{"formula": "gaseous Sb(vinyl)Cl2", "case": "name: dichloro(vinyl)antimony", "xc": "ωB97X-D3(BJ)", "distance from the antimony centre to a ligand carbon atom [Å]": 2.104, "distance from the antimony centre to a ligand chlorine atom [Å]": 2.335, "C-Sb-Cl bond angle [degrees]": 95, "angle between two Sb–Cl bonds [degrees]": 96}
{"formula": "gaseous Sb(iPr)Cl2", "case": "name: dichloro(isopropyl)antimony", "xc": "ωB97X-D3(BJ)", "distance from the antimony centre to a ligand carbon atom [Å]": 2.143, "distance from the antimony centre to a ligand chlorine atom [Å]": 2.338, "θ_min(C–Sb–Cl) [degrees]": 95, "maximum C-Sb-Cl angle [degrees]": 96, "angle between two Sb–Cl bonds [degrees]": 98}